Calculated properties

Compound & System & Functional & Remark & Result \\
\hline
the reaction hfac* + O* → CF3C(O)CC(CF3)O* + OH* on Ir(100) & hfac: hexafluoroacetylacetonate & optB88-vdW//rev-vdW-DF2 & not checked against measurements & ΔE$_{rxn}$ (species adsorbed separately) -0.12 eV \\
the reaction CH3OH* → CH3O* + H* on Ru(10-15) precovered with 1.8 (Cp) per nm² & 1.69 nm² cell & RPBE//rev-vdW-DF2 & not checked against measurements & ΔE$_{rxn}$ (species adsorbed separately) -0.84 eV \\
AlClI$_{2}$(a) → AlI$_{2}$(a) + Cl(a) on the Al-terminated (100) face of NiAl & - & optB88-vdW//rev-vdW-DF2 & this method puts whole depositions too far uphill; an adsorbate has partly split & ΔE$_{rxn}$ (species adsorbed separately) -0.11 eV \\
2×1-reconstructed Ge(001), otherwise H-terminated & reaction CH3* + H* → CH4(g) (recombinative desorption) at facing atoms of two dimer rows (Ge-CH3 and Ge-H), A = 2.56 nm² per surface cell & rev-vdW-DF2//r²SCAN+rVV10 & not checked against measurements & energy change of reaction, final state = separated products 1.16 eV; pre-desorption reaction energy (to adsorbed products) 1.02 eV; desorption energy of the gaseous product 0.13 eV \\
surface reaction NHN_ads → NH_ads + N_ads on single-crystal Rh(100) & - & RPBE//rev-vdW-DF2 & not checked against measurements & ΔE$_{rxn}$ (species adsorbed separately) -0.84 eV \\
surface reaction H$_{2}$(ad) → 2 H(ad) on Mo(321) with coadsorbed N(CH$_{3}$)$_{2}$ (3.6 nm⁻²) & in-plane cell area 1.11 nm² & rev-vdW-DF2 & not checked against measurements; an adsorbed state may be short-lived; it may split as it lands & ΔE$_{rxn}$ (species adsorbed separately) -1.34 eV \\
CH$_{3}$CC* → CH$_{2}$CC* + H* on Al/Ru-terminated RuAl(110) & - & RPBE//rev-vdW-DF2 & not checked against measurements & ΔE$_{rxn}$ (species adsorbed separately) 0.21 eV \\